{"formula": "rhombohedral CaHgBr₂", "sg": "R3̄m", "xc": "PET-OMAD-S (machine-learned potential)", "volume [Å³ per atom]": 39.6}
{"formula": "cubic NbRhCo₄", "sg": "F4̄3m", "xc": "hybrid DFT (HSE06)", "density of states within about 0.2 eV of the Fermi level [states/eV per atom]": 0.463, "spin polarisation near the Fermi level [%]": -57.69, "largest spin moment on one atom [μB]": 2.126}
{"formula": "rhombohedral AlZn₃", "sg": "R3̄m", "case": "+3% biaxial strain in the (0001) plane", "xc": "DFT (PBEsol)", "density of states within about 0.2 eV of the Fermi level [states/eV per atom]": 0.281}
{"formula": "tetragonal RbNaZn₂P₂", "sg": "P4mm", "xc": "DFT-LDA", "lowest optical phonon at the zone centre (negative if imaginary) [cm⁻¹]": 80.42}
{"formula": "RbO", "sg": "Immm", "xc": "PET-OMAD-S (machine-learned potential)", "bulk modulus [GPa]": 28}
{"formula": "cotunnite-type CaCl2", "sg": "Pnma", "xc": "hybrid DFT (HSE06)", "calculated band gap [eV]": 6.67, "experiment": "CaCl2 (Pnnm): band gap 10.5 eV (single crystal, XPS and quantum yield)"}
{"formula": "trigonal BaMgPd₂Ag₂", "sg": "P3̄m1", "xc": "DFT (r2SCAN)", "lowest optical phonon at the zone centre (negative if imaginary) [cm⁻¹]": 26.80}
{"formula": "tetragonal Ba₃PtO₄", "sg": "I4/mmm", "xc": "DFT (PBEsol)", "formation energy [eV per atom]": -2.15}
{"formula": "MnIrCoGe", "sg": "F-43m", "xc": "PET-OMat-S (machine-learned potential)", "shear modulus (Hill average) [GPa]": 68.11, "Young's modulus (Hill average) [GPa]": 182.2, "elastic constant C11 [GPa]": 243.2, "elastic constant C12 [GPa]": 158.1, "elastic constant C44 [GPa]": 93.38, "Poisson's ratio (Hill average)": 0.337}
{"formula": "tetragonal Co₈Al₃C", "sg": "P422", "xc": "DFT (r2SCAN)", "density [g/cm³]": 6.930, "mean distance to the nearest neighbour [Å]": 2.211, "lattice constant a [Å]": 5.287, "lattice constant c [Å]": 4.838, "mean distance from the Co site to its 12 nearest neighbours [Å]": 2.572}
{"formula": "SrRu2GeAs", "sg": "I4mm", "xc": "hybrid DFT (HSE06)", "density of states within about 0.4 eV of the Fermi level [states/eV per atom]": 0.341, "highest zone-centre vibration of the computed cell [cm⁻¹]": 287.5}
{"formula": "hexagonal Sc₃CuZn₃Si₂", "sg": "P6̄2m", "xc": "hybrid DFT (HSE06)", "density of states within about 0.2 eV of the Fermi level [states/eV per atom]": 0.200}